Computed values

HSE06 predicts that the Hf self-interstitial (Hf$_{i}$) in monoclinic HfO$_{2}$ in P2$_{1}$/c, No. 14 (overall spin moment 0 μB when the defect charge is +4, 1 μB when it is +3) (remark: an unsure charge correction; the host also self-traps holes; such energies were too low in their lab check) has a vertical emission energy if radiative (hole capture at charge +3) of 2.42 eV and a vertical photoionization energy (hole release from charge +4) of 4.10 eV.